Calculated properties

Calculations on ScNa2SbSe2S2 (P2/m) with PET-OMat-S+D3(BJ) (machine-learned potential) yield a K0 of 47 GPa.
Calculations on In2TeS (Pmn21) with GGA-PBEsol yield a K0 of 30 GPa.
With SevenNet-l3i5 (machine-learned potential), we obtain for NiCo2Pt12 (I4/m) a K0 of 257 GPa.
Calculations on WSi3C4 (Cm) with PET-OMAD-S (machine-learned potential) yield a K0 of 212 GPa.
Calculations on Zr3TiTa4Ge4 (Amm2) with PET-OMat-S (machine-learned potential) yield a K0 of 148 GPa.
Calculations on IrNaK2H6 (Fm-3m) with SevenNet-l3i5 (machine-learned potential) yield a K0 of 35 GPa.
Calculations on PbSnCd2As2Sb2 (P1) with PET-OMat-S (machine-learned potential) yield a K0 of 39 GPa.
Calculations on TiCdNa2O4 (I-4) with MACE-MPA-0 (machine-learned potential) yield a K0 of 59 GPa.